DFT results

- ScV2O6 (#8), at 300 K: r2SCAN+U 3rd-order/2nd-order force ratio in percent for thermal displacements with classical statistics 16, percent of heat-carrying phonon scattering due to four-phonon processes 13, percent of lattice heat conduction due to interband phonon tunneling 16
- L12 Ni3Ge (Pm-3m), at 300 K: r2SCAN 3rd-order/2nd-order force ratio in percent for thermal displacements with classical statistics 17, percent of heat-carrying phonon scattering due to four-phonon processes 12, percent of lattice heat conduction due to interband phonon tunneling 3
- CoGeO3 (C2/c), at 600 K: r2SCAN+U 3rd-order/2nd-order force ratio in percent for thermal displacements with classical statistics 21, percent of heat-carrying phonon scattering due to four-phonon processes 9, percent of lattice heat conduction due to interband phonon tunneling 14
- RuSi2 (#64), at 300 K: r2SCAN 3rd-order/2nd-order force ratio in percent for thermal displacements with classical statistics 12, percent of heat-carrying phonon scattering due to four-phonon processes 2, percent of lattice heat conduction due to interband phonon tunneling 2
- CaCo2F6 (P-31m), at 300 K: r2SCAN+U 3rd-order/2nd-order force ratio in percent for thermal displacements with classical statistics 22, percent of heat-carrying phonon scattering due to four-phonon processes 9, percent of lattice heat conduction due to interband phonon tunneling 7
- CmTeCl (#129), at 600 K: r2SCAN+rVV10 3rd-order/2nd-order force ratio in percent for thermal displacements with classical statistics 23, percent of heat-carrying phonon scattering due to four-phonon processes 12, percent of lattice heat conduction due to interband phonon tunneling 7
- YCuS2 (#156), at 300 K: r2SCAN 3rd-order/2nd-order force ratio in percent for thermal displacements with classical statistics 21, percent of heat-carrying phonon scattering due to four-phonon processes 19, percent of lattice heat conduction due to interband phonon tunneling 4
- NdAsO4 (#88), at 300 K: r2SCAN 3rd-order/2nd-order force ratio in percent for thermal displacements with classical statistics 14, percent of heat-carrying phonon scattering due to four-phonon processes 3, percent of lattice heat conduction due to interband phonon tunneling 3